First-principles data

| Compound | Symmetry | Theory | Calculated energy band gap [eV] | experiment |
|---|---|---|---|---|
| K3Zn2F7 | I4/mmm | r2SCAN | 4.93 | - |
| LiBC | P63/mmc | evGW0 | 1.76 | - |
| benitoite-type BaSi4O9 | - | r2SCAN0 | 7.29 | - |
| GaPSe2S2 | P222 | HSE06 | 2.57 | - |
| CuInCr4S8 | F-43m | HSE06 | 1.84 | - |
| BaRhP | P213 | r2SCAN | 0.00 | - |
| chalcopyrite BeGeP2 | - | r2SCANh | 1.64 | - |
| CaAl2P2 | P63/mmc | HSE06 | 0.85 | - |
| Mg2SiO4 | Cmc21 | r2SCAN | 5.75 | Mg2SiO4 (forsterite, Pnma): band gap = 8.4 eV (single crystal) |
| Sr3Ta2O8 | R-3m | HSE06 | 5.74 | - |
| tetragonal BaMoO4 | - | HSE06 | 5.58 | optical gap = 4.3 eV (scheelite, powder, solid-state synthesis at 900 C, crystallite size 154 nm, UV-Vis absorption) |
| CsNb2S4 | Pnnm | r2SCAN+rVV10 | 0.00 | - |